First-principles data

r2SCAN run on MnPt12Zn3 (space group #123) finished: incompressibility = 233 GPa